Computed values

- NiNb2O6 (nickel niobate) (P321): r2SCAN+U ΔEf -2.63 eV per atom